Simulation summary

Formula, Space group, Case, Method, Remark, Result, measured
double perovskite Ca₂O₆SbSc, -, -, r2SCAN+D3(BJ)-ATM, -, cell volume per atom 12 Å³/atom, -
AsNbSc, No. 129, "substitutional Sn on the Nb site (Sn_Nb), 1 in every 8 substituted", HSE06 hybrid DFT, -, average DOS within approximately ±0.4 eV of the Fermi level 0.434 states/eV per atom, -
CrIr₄Ti₈V₃, No. 221, -, SOGGA11, -, calculated energy band gap 0.0 eV, -
IrCuIn4, P4/mmm, "neutral Ir vacancy, 24-atom cell, from the pure elements", DFT (PBEsol), -, energy of formation 0.8 eV, -
Al₄GaLa₂Si, No. 38, -, PET-MAD-S 1.6 (machine-learned potential), -, bulk modulus 58 GPa, -
Al₈Eu₂Ge₃Rh₂Si, No. 107, -, r2SCAN meta-GGA, doubtful: it includes the strain energy of another functional's geometry, ΔHf -0.7 eV atom⁻¹, -
baddeleyite-type HfO₂, -, "(110)-oriented surface, 7.2 Å thick film", DFT (PBEsol), -, electron affinity (EA) 2.1 eV, HfO2 (phase not stated): electron affinity = 2.5 eV
Cl₃Li₂Tl, No. 71, "(010)-oriented surface, 10.2 Å thick film", r2SCAN+SOC, -, ionisation energy 6.9 eV, -
HfMgSc₂, No. 123, "(110)-oriented surface, 11.3 Å thick film", r2SCAN+SOC, -, average DOS within approximately ±0.2 eV of the Fermi level 1.240 states/eV per atom, -
Ni₂W, No. 191, "(10-10)-oriented surface, 7.0 Å thick film", r2SCAN meta-GGA, -, electron work function 4.9 eV, -
C₂Ge₁₃Sn, No. 8, -, GFN1-xTB (tight binding), -, average DOS within approximately ±0.4 eV of the Fermi level 0.129 states/eV per atom, -
AuBr₆K, No. 2, -, r2SCAN meta-GGA, -, unit-cell parameter a 5.196 Å; unit cell dimension b 7.294 Å; lattice constant c 7.740 Å, -